First-principles data

Formula & System & Theory & Result \\
\hline
O-deficient, Mg-doped monoclinic Hf$_{0.5}$Zr$_{0.5}$O$_{2}$ (P21/c), 3.12% of cation sites holding Mg and 1.56% of O sites empty for charge neutrality & in-plane cell vectors of the polar phase's (001) plane scaled by -3% biaxial strain, own orientation of lowest energy, one special quasi-random Zr$_{16}$Hf$_{15}$MgO$_{63}$ cell & r²SCAN+rVV10 & mean Bader charge on Mg atoms 1.76 e; mean Bader charge on Hf atoms 2.71 e; mean Bader charge on Zr atoms 2.67 e; mean Bader charge on O atoms -1.35 e \\
antipolar Pbca phase of HfO$_{2}$ with Mg substituted on 3.12% of the cation sites and 1.56% of the O sites vacant for charge compensation & in-plane cell vectors of the polar phase's (001) plane scaled by 0% biaxial strain, own orientation of lowest energy, one special quasi-random Hf$_{31}$MgO$_{63}$ cell & r²SCAN+rVV10 & mean Bader charge on Mg atoms 1.77 e; mean Bader charge on Hf atoms 2.73 e; mean Bader charge on O atoms -1.37 e \\
polar orthorhombic (Pca21) ZrO2 with Mg on 3.12% of the cation sites and compensating vacancies on 1.56% of the O sites & (001) film at -3% biaxial strain, one quasi-random Zr31MgO63 cell & r²SCAN+rVV10 & mean Bader charge on Mg atoms 1.76 e; mean Bader charge on Zr atoms 2.68 e; mean Bader charge on O atoms -1.35 e \\